First-principles data

monoclinic HfO2 (P21/c), Ca on Hf's site next to N on O's site, charge +1, at a 3-fold site of O, C1 symmetry; r2SCAN; bond length r(N–O) in the defect centre 1.267 Å; net μ_spin 2 μ_B